Calculated properties

At the vdW-DF-cx level, Nb$_{2}$Al (space group P6$_{3}$/mmc) shows a density of states within about 0.2 eV of the Fermi energy of 0.746 states/eV per atom.

At the SevenNet-l3i5 (machine-learned potential) level, Cd$_{2}$AlNO$_{2}$ (space group Cmc2$_{1}$) shows a Voigt–Reuss–Hill shear modulus of 39.71 GPa, a VRH-averaged elastic modulus E of 107.2 GPa, a Hill-averaged Poisson ratio of 0.349, a longitudinal acoustic velocity (polycrystalline average) of 5.468 km/s, an aggregate shear-wave velocity V$_{S}$ of 2.630 km/s and a Debye temperature Θ$_{D}$ from the average sound velocity of 362.2 K.

At the r2SCAN meta-GGA level, Ta4W2Mo3 (space group P-3m1) shows a unit-cell parameter a of 4.538 angstrom, a lattice parameter c of 8.376 angstrom, a volumetric mass density of 15.33 g cm⁻³ and a mean distance to the closest neighbouring atom of 2.735 angstrom.

At the r2SCAN meta-GGA level, w-BN (space group P63mc) (-2.4% uniaxial strain along [11-20]) shows a unit-cell parameter a of 2.538 angstrom, a lattice parameter c of 4.216 angstrom, a volumetric mass density of 3.554 g cm⁻³, a mean distance to the closest neighbouring atom of 1.541 angstrom, a shortest bond length from B to its first coordination sphere of 1.541 angstrom and a longest B–neighbour distance in the first coordination sphere of 1.578 angstrom. In the lab, unstrained BN (wurtzite, P63mc) shows a = 2.553, c = 4.228 Å (XRD) and a density of 3.487 g/cm³.